Calculated properties

copper vanadium telluride (Cu3VTe4) [P-43m]
functional: HSE06
calculated least direct gap: 1.40 eV
density: 5.85 g/cm³
energy above competing phases: 57 meV/atom

Zn2TeO5 [Pna21]
functional: HSE06
calculated least direct gap: 3.13 eV

Sr4PtO6 [R-3c]
functional: HSE06
calculated least direct gap: 3.97 eV

In2AlP3 [I-4m2]
functional: HSE06
calculated least direct gap: 2.12 eV
calculated band gap with spin-orbit coupling: 2.08 eV
density: 4.06 g/cm³
energy above competing phases: 16 meV/atom

LiTlS [P4/nmm]
functional: HSE06
calculated least direct gap: 1.96 eV
calculated band gap with spin-orbit coupling: 1.38 eV

CaAl2SnAs4 [I-42m]
functional: HSE06
calculated least direct gap: 1.72 eV

Zn2SiS4 [I-42m]
functional: HSE06
calculated least direct gap: 4.28 eV
density: 3.23 g/cm³
energy above competing phases: 18 meV/atom

LaRhTeO6 [P312]
functional: HSE06
calculated least direct gap: 4.15 eV